Computed values

Calculations on monoclinic N₆Zn (C2) (uniaxial ε_[100] = +3%, ε_⊥ = 0) with r2SCAN+rVV10 yield a computed smallest direct gap of 3.872 eV.
With PBEsol+D3, we obtain for orthorhombic ordered K₀.₅Li₀.₅CuBr₂ (I222) a computed smallest direct gap of 2.682 eV.
Calculations on double perovskite Ba2CdWO6 (Fm-3m) with r2SCANh yield a computed smallest direct gap of 4.519 eV.
With HSE12, we obtain for Pb3CdSSe3 (Imm2) a computed smallest direct gap of 1.751 eV.
With HSE06, we obtain for BiScF6 (R-3) a computed smallest direct gap of 6.939 eV.
With GW (G0W0@HSE06), we obtain for triclinic F₅ScSr (P-1) (lattice fixed to that of SrAuF₅) a computed smallest direct gap of 8.806 eV.
Calculations on trigonal HgS₂TeZn₂ (P3m1) with QSGW yield a computed smallest direct gap of 1.214 eV.
With HSE06, we obtain for monoclinic Ge₄PbS₂SnTe₄ (Cm) a computed smallest direct gap of 0.971 eV.